Computed values

formula & symmetry & system & functional & remark & DOS within ~0.2 eV of E$_{F}$ [states/eV per atom] \\
\hline
(010)-oriented TaAu$_{5}$ surface & Amm2, No. 38 & 5.6-Å-thick slab & r2SCAN & doubtful: the cells may differ in a second way, such as a distortion that only some of them made, so their differences needn't come from the stated change & 0.485 \\